[HSE06] W adatom on a freestanding 2H-WS2 monolayer: equilibrium charge state at midgap = 0.00 e, upper end of the range of stable charges = 1 e, minimum stable defect charge q_min = -1 e
[dielectric-dependent range-separated hybrid r2SCAN] CO on Se's site in free-standing monolayer InSe (remark: a charge is only barely stable): equilibrium charge state at midgap = 0.00 e, upper end of the range of stable charges = 2 e, minimum stable defect charge q_min = -2 e
[HSE06] O2 on P's site in free-standing monolayer phosphorene: equilibrium charge state at midgap = 0.00 e, upper end of the range of stable charges = 0.00 e, minimum stable defect charge q_min = -1 e
[r2SCAN+rVV10] substitutional Ti on the Mo site in freestanding 2H-MoTe2 monolayer: equilibrium charge state at midgap = -1 e
[rev-vdW-DF2] Pt adatom on a freestanding 2H-WSe2 monolayer: equilibrium charge state at midgap = 0.00 e
[HSE06] carbon substituting for selenium in a free-standing black-phosphorus-like puckered SnSe monolayer (remark: a charge is only barely stable): equilibrium charge state at midgap = 0.00 e, upper end of the range of stable charges = 2 e, minimum stable defect charge q_min = -2 e
[r2SCAN+rVV10] Sn_Se in free-standing monolayer 1T-PtSe2: equilibrium charge state at midgap = 0.00 e
[rev-vdW-DF2] V_Mo in free-standing monolayer 2H-MoS2: equilibrium charge state at midgap = 0.00 e